{"compound": "single layer of NbOI2-type NbOI2", "system": "at +4% biaxial strain, relaxed from a polar start", "method": "r2SCAN+rVV10", "remark": "not checked against measurements", "shortest Nb-O distance (Nb with 6 neighbors) [Å]": 1.78, "longest Nb-O distance (Nb with 6 neighbors) [Å]": 2.27, "shortest Nb-I distance (Nb with 6 neighbors) [Å]": 2.78, "longest Nb-I distance (Nb with 6 neighbors) [Å]": 2.93}